First-principles data

orthorhombic Ba2SnO4 (barium orthostannate) (Fmmm, no. 69) (in the unit cell of Sr2SnO4) was studied in PBE0, where its theoretical band gap equals 5.9 eV. Lu3H3I2ClBr3 (Cm) was studied in HISS+SOC, where its theoretical band gap equals 4.7 eV.